DFT results

| compound | symmetry | system | method | remark | result |
|---|---|---|---|---|---|
| hafnon (HfSiO4) | - | interstitial phosphorus atom (P_{i}), with the pure elements as reservoirs | HSE06 | a lower state may be missing; not checked against measurements | formation energy with Fermi level at valence band top (charge -5) 36.54 eV |
| ordered Ge0.25Si0.75 | P-4m2 | iridium dopant on a germanium site (IrGe), an ordered alloy, in the growth that favours it most, with chemical potentials relative to the elements of -1.78 eV for Ir and 0 eV for Ge | r2SCAN with HSE06 band edges | not checked against measurements | formation energy with Fermi level at valence band top (charge +1) 1.66 eV; formation energy with Fermi level at valence band top (charge 0) 2.16 eV; formation energy with Fermi level at valence band top (charge -1) 3.00 eV; formation energy with Fermi level in mid gap 2.12 eV |
| polar orthorhombic ZrO2 | - | interstitial nickel atom (Ni_{i}), with the pure elements as reservoirs | HSE06 | a lower state may be missing; a hybrid suits this metal reservoir poorly; not checked against measurements | formation energy with Fermi level at valence band top (charge 0) 3.56 eV; formation energy with Fermi level at valence band top (charge -2) 13.01 eV |
| wurtzite AlN | P63mc | Ce on Al's site, in the growth that favours it most, with chemical potentials relative to the elements of -2.37 eV for Ce and -2.23 eV for Al | r2SCAN with HSE06 band edges | not converged with the cell's size; not checked against measurements | formation energy with Fermi level at valence band top (charge +1) 0.24 eV; formation energy with Fermi level at valence band top (charge 0) 3.18 eV; formation energy with Fermi level at valence band top (charge -1) 8.64 eV; formation energy with Fermi level at valence band top (charge -2) 14.79 eV; formation energy with Fermi level in mid gap 3.04 eV |